Computed values

formula  system  theory  remark  result
N vacancy near the interface of SiO2 on Si3N4  5.0 Å into the amorphous Si3N4 from interface 2, site bonded to 3 Si, EF at the VBM of amorphous Si3N4, vs. N2 molecules  HISS  one site in one model; not converged with the cell's size; not checked against measurements  formation energy (charge -2) 10.19 eV; formation energy (charge -3) 15.60 eV
a Si vacancy near the interface of SiO2 on Si(001) (model 3)  3.3 Å into the Si from interface 2, at a site bonded to 4 Si, Fermi level at the VBM of Si, against Si  HSE06  one site in one model; a nearby site is lower; a lower state of another sort isn't counted; includes a wider rearrangement of the stack; not checked against measurements  formation energy (charge -1) 4.58 eV
CCHCH2CC/Ru(0001) adsorption system  -  rev-vdW-DF2  this method missed its lab check  formation energy (against CH4(g) and H2(g)) 4.66 eV
CCHCHCHCCH2CH2CHO adsorbed on Rh(111)  -  rev-vdW-DF2  this method missed its lab check; some starts fell apart, so it may be short-lived  formation energy (against CH4(g), H2O(g) and H2(g)) 7.03 eV